Within r²SCAN, Mg substitution for Si at the (114)[11̄0] symmetric tilt GB in C11b-type WSi₂ (solute swapped for a Si atom 1.7 Å from the plane of the boundary, one per 0.82 nm² of boundary area) (remark: not checked against measurements) is found to have an energy change on moving the solute from a substitutional site in bulk WSi₂ to the segregation site of 0.16 eV.

Within PBEsol, Al substituted for Si at the coincidence interface of tetragonal WSi₂(110) and the Si-terminated 3C-SiC(111) surface (1 solute per 0.71 nm², 4:9 surface unit cell match, twist angle 0.2°, SiC strain -1.7% and -2.5%) (remark: not checked against measurements; an idealized interface, with no sites tried inside the SiC) is found to have an impurity segregation energy at the most favourable site with respect to a substitutional lattice site in bulk WSi₂ (negative = exothermic) of 0.09 eV.